Computed values

At the r2SCAN, with independent particles level, Sc$_3$FeAl$_3$Ge$_2$ [P$\bar{6}$2m] shows a 248 nm k value of the film of 2.47 and a thin-film refractive index (n) at λ = 248 nm of 2.09.

At the r2SCAN, with independent particles level, Y$_2$Cu$_2$Tl [Cmmm] shows a 248 nm k value of the film of 2.13 and a thin-film refractive index (n) at λ = 248 nm of 1.44.

At the r2SCAN+rVV10 with the gap of HSE06, with independent particles level, AuSbTe [C2/c] shows a 248 nm k value of the film of 2.41 and a thin-film refractive index (n) at λ = 248 nm of 1.33.

At the r2SCAN with the gap of HSE06, with independent particles level, MgVO$_3$ [Cmcm] shows a 248 nm k value of the film of 0.18 and a thin-film refractive index (n) at λ = 248 nm of 1.82.

At the r2SCAN with the gap of HSE06, with independent particles level, TiV$_2$O$_7$ [Pa$\bar{3}$] shows a 248 nm k value of the film of 1.35 and a thin-film refractive index (n) at λ = 248 nm of 2.51.

According to r2SCAN, with independent particles, AgCu₄Nd [#216] has a 248 nm k value of the film of 2.03 and a thin-film refractive index (n) at λ = 248 nm of 1.81.

According to r2SCAN, with independent particles, Fe$_3$Pd$_4$Cu [P4/mmm] has a 248 nm k value of the film of 2.18 and a thin-film refractive index (n) at λ = 248 nm of 1.32.

According to r2SCAN, with independent particles, Fe$_2$Ni$_5$ [C2/c] has a 248 nm k value of the film of 2.21 and a thin-film refractive index (n) at λ = 248 nm of 1.18.